Calculated properties

Li2InSi [P63/mmc], at 2 GPa by rSCAN (remark: doubtful) => density of states within about 0.2 eV of the Fermi level 0.429 states/eV per atom
NiIr₂ [P3̄m1], fixed Co₂Ni cell by LDA => density of states within about 0.2 eV of the Fermi level 0.879 states/eV per atom, mean Fermi velocity 5.429 10⁵ m/s
Nb₂Se₅ [I4/mmm], under an applied pressure of 1 GPa by RPBE => density of states within about 0.2 eV of the Fermi level 0.539 states/eV per atom
Pd₄CaBaSb₄ [I4/mmm], fixed BaCaPd₄As₄ cell by r2SCAN => density of states within about 0.2 eV of the Fermi level 0.280 states/eV per atom
ReVNb₂ [P2/m], -1% [010] uniaxial strain by LDA (VWN) => density of states within about 0.2 eV of the Fermi level 0.735 states/eV per atom, mean Fermi velocity 5.240 10⁵ m/s
CuNi₄Co₃ [P2/m] by optB88-vdW => density of states within about 0.2 eV of the Fermi level 1.284 states/eV per atom, spin polarisation near the Fermi level -73.61 %, largest spin moment on one atom 1.638 μB
elemental silver by LDA => density of states within about 0.2 eV of the Fermi level 0.256 states/eV per atom, mean Fermi velocity 14.47 10⁵ m/s, shear modulus (Hill average) 38.43 GPa, Young's modulus (Hill average) 105.3 GPa, elastic constant C11 161.7 GPa, elastic constant C12 121.0 GPa; vs experiment: shear modulus 28 GPa (fcc), Young's modulus 81 GPa (fcc, 293 K), C11 120 GPa (fcc, single crystal, 298 K), C12 93 GPa (cubic, single crystal, 298 K, adiabatic)
RhRu₂ [C2/c], -1.2% [001] uniaxial strain by PW91 => density of states within about 0.2 eV of the Fermi level 0.889 states/eV per atom